{"formula": "Y3IrRhPtZn3", "sg": "P3", "case": "neutral Y vacancy, 27-atom cell, from the pure elements", "xc": "hybrid DFT (HSE06)", "remark": "doubtful: it includes the strain energy of another functional's geometry", "defect formation enthalpy ΔHf [eV]": 3.7}
{"formula": "M-type TaGdO₄(110) surface", "case": "4.8 Å thick", "xc": "DFT (r2SCAN)", "E_vac − E_CBM [eV]": 1.2}
{"formula": "GeO2", "sg": "Pna21", "case": "neutral H interstitial, 24-atom cell, O-rich", "xc": "r2SCAN+D3(BJ)", "defect formation enthalpy ΔHf [eV]": 1.9}
{"formula": "NbWMo2Te8", "sg": "Pm", "xc": "r2SCAN+D3(BJ)", "lattice parameter along the a axis [Å]": 6.421, "unit-cell edge length b [Å]": 3.523, "unit-cell parameter c [Å]": 13.61}
{"formula": "cubic Ni₂₀Fe₃B₆", "sg": "Fm3̄m", "case": "neutral oxygen in an interstitial position (Oᵢ), supercell of 29 atoms", "xc": "DFT (LDA)", "density of states within about 0.4 eV of the Fermi energy [states/eV per atom]": 0.848, "spin polarization near EF [%]": -12.69, "total spin moment ms of the cell [μ_B]": 10.87, "largest local spin magnetic moment μ_spin [μ_B]": 2.757}
{"formula": "tetragonal AuPd₂Zr(100) surface", "sg": "I4/mmm", "case": "4.0 Å thick", "xc": "DFT (PBEsol)", "surface energy per unit area [J m-2]": 2.1}
{"formula": "tetragonal In₂Mg₂Co", "sg": "P4/mmm", "xc": "hybrid DFT (HSE06)", "remark": "doubtful: the cell and its end members may not have kept one structure", "energy relative to the composition-weighted average of CoIn₄ and CoMg₄ in their Pm3̄m forms [meV/atom]": -70.16}
{"formula": "trigonal Pt₃SeTe₅", "sg": "P31m", "xc": "DFT (r2SCAN)", "ΔEf [eV atom⁻¹]": -0.4}
{"formula": "rhombohedral Sc₂SiS(112̄0) surface", "sg": "R3̄m", "case": "9.2 Å thick", "xc": "DFT (LDA)", "density of states within about 0.2 eV of the Fermi energy [states/eV per atom]": 0.656}
{"formula": "hexagonal NaO(112̄0) surface", "sg": "P6₃/mmc", "case": "5.5 Å thick", "xc": "HISS", "remark": "doubtful: it includes the strain energy of another functional's geometry", "surface energy per unit area [J m-2]": 0.8}
{"formula": "wakefieldite (VYO₄)", "case": "potassium dopant on an yttrium site (K_{Y}), substitution level 1/6", "xc": "HLE17", "total spin moment ms of the cell [μ_B]": 2, "largest local spin magnetic moment μ_spin [μ_B]": 0.257}
{"formula": "tetragonal Pu₄SO₃F₄", "sg": "I4̄2m", "xc": "BEEF-vdW", "net magnetization [Bohr magnetons per atom]": 1.7}
{"formula": "monoclinic PdFe₃Mn₂(010) surface", "sg": "C2/m", "case": "5.3 Å thick", "xc": "DFT (PBEsol)", "remark": "doubtful", "density of states within about 0.2 eV of the Fermi energy [states/eV per atom]": 1.216, "spin polarization near EF [%]": -42.59, "largest local spin magnetic moment μ_spin [μ_B]": 3.418}
{"formula": "trigonal Sn₃CuAu₂", "sg": "P312", "case": "neutral copper monovacancy (V_{Cu}), 36-atom cell, μi = μi(pure element)", "xc": "vdW-DF", "remark": "doubtful: it includes the strain energy of another functional's geometry", "defect formation enthalpy ΔHf [eV]": -0.1}
{"formula": "tetragonal ordered Cd₀.₈Zn₀.₂S", "sg": "I4̄", "case": "bromine dopant on a sulfur site (Br_{S}) (next to 4 Cd), substitution level 1/15", "xc": "DFT (PBEsol)", "energy of substitution [eV]": 0.8}
{"formula": "cubic Ga₄Ni₄RuFe₃Mn₄", "sg": "P4̄3m", "xc": "DFT (LDA)", "bulk modulus B0 [GPa]": 230}
{"formula": "cubic NiLiK₂F₆", "sg": "Fm3̄m", "case": "cesium dopant on a potassium site (Cs_{K}), substitution level 1/6", "xc": "DFT (r2SCAN)", "remark": "doubtful: the cell isn't fully relaxed", "energy of substitution [eV]": 0.4}
{"formula": "hexagonal SnNiY", "sg": "P6̄2m", "xc": "DFT (PBEsol)", "density of states within about 0.2 eV of the Fermi energy [states/eV per atom]": 0.383, "modulus of rigidity (Hill average) [GPa]": 57.21, "VRH Young's modulus [GPa]": 145.3, "elastic stiffness coefficient c11 [GPa]": 179.6, "elastic stiffness coefficient c12 [GPa]": 55.95, "elastic stiffness coefficient c13 [GPa]": 83.38}
{"formula": "monoclinic Ga₂Zn₂Mn₃", "sg": "C2/m", "xc": "DFT (PBEsol)", "ΔEf [eV atom⁻¹]": 0.0}
{"formula": "monoclinic Zn₂PdAg₃Si₄", "sg": "C2", "xc": "DFT (PBEsol)", "remark": "doubtful: the cell and its end members may not have kept one structure", "energy relative to the composition-weighted average of Pd₂ZnSi₂ and Ag₂ZnSi₂ in their C2/m forms [meV/atom]": -7.500}
{"formula": "rhombohedral Ca₂SCl₂", "sg": "R3̄m", "case": "2D sheet, 2-layer-thick film", "xc": "r2SCAN+D3(BJ)", "cleavage energy [J m-2]": 0.2}
{"formula": "FrCsH2O2", "sg": "Cm", "xc": "DFT (r2SCAN)", "modulus of rigidity (Hill average) [GPa]": 10.41, "VRH Young's modulus [GPa]": 26.76, "energy relative to the composition-weighted average of FrHO and CsHO in their Cmc21 forms [meV/atom]": 1.394, "Poisson's ratio νH in the Hill approximation": 0.285, "vL (polycrystal) [km/s]": 2.487, "isotropic aggregate VS [km/s]": 1.364}
{"formula": "orthorhombic Rh₃Ir", "sg": "Pmmm", "case": "neutral rhodium on the iridium site (Rh_{Ir}), supercell of 32 atoms", "xc": "optPBE-vdW", "density of states within about 0.4 eV of the Fermi energy [states/eV per atom]": 1.278}
{"formula": "hexagonal PbHf₂C", "sg": "P6₃/mmc", "case": "nitrogen dopant on a carbon site (N_{C}), substitution level 1/8", "xc": "DFT (PBEsol)", "energy of substitution [eV]": -1.2}